DFT results

PBE predicts that ScRhB4 (Cmmm) has a theoretical bandgap of 0.00 eV.

r²SCAN predicts that Ba2CrOsO6 (#166) has a mass per unit volume of 7.60 g/cm3, an E_hull (compound itself excluded from the hull) of 7 meV/atom and a cohesive energy of 5.67 eV atom⁻¹.

PBE gives ZrCuSi2 (P4/nmm) a mass per unit volume of 5.61 g/cm3, an E_hull (compound itself excluded from the hull) of 17 meV/atom, a cohesive energy of 5.25 eV atom⁻¹ and a total DOS at the Fermi energy of 0.40 per eV per atom.

r²SCAN gives MgPtAl (#216) a mass per unit volume of 7.39 g/cm3, a cohesive energy of 4.44 eV atom⁻¹ and a total DOS at the Fermi energy of 0.428 per eV per atom.